DFT results

With LAK on r²SCAN geometries, we obtain for an In atom (bonded to 5 O at 2.07 to 2.24 Å) in InGaZnO$_4$ in the amorphous phase (defect-free, quenched sample 3) (remark: such values missed their lab check, which had only other elements; a learned potential made the glass) a quadrupole coupling C_Q of ¹¹⁵In of 276 MHz.